{"compound": "Li7NaB4O10", "space_group": "P1, triclinic", "method": "DFT-LDA", "remark": "doubtful: it includes the strain energy of another functional's geometry", "energy of mixing from Na4B2O5 and Li4B2O5 in the C2/c structure [meV/atom]": 18.32}